Formula & Case & Functional & C-B Mayer bond order (extra bond between the reactants) & Total Hirshfeld charge of the reactant 1 fragment [e] \\
\hline
the reactant complex of the gas-phase ligand exchange Nb(CH3)3Cl2 + BH3 → NbH(CH3)3Cl + BH2Cl & singlet & ωB97X-D3(BJ) & 1.02 & 0.15 \\